Task: estimate the DFT (PBEsol) result for Ti at the coincidence interface of Ru(0001) with Ti(0001) (area per solute 1.01 nm², surface cell ratio 16:13, relative rotation 13.9°, residual Ti strain 2.2% / 2.2%) (remark: the same calculation in r2SCAN missed its lab check; an idealized interface, with no sites tried inside the Ti; the conductor would break within itself first).
Answer: free-surface minus interface segregation energy per solute atom (Rice-Wang, negative = embrittling), with the solute on the Ru fracture surface -0.31 eV